- CaF2 (space group Fm-3m, no. 225), Cr at an interstitial site: DD-RSH-CAM shortest Cr–Ca separation, defect charge -4 2.66 Å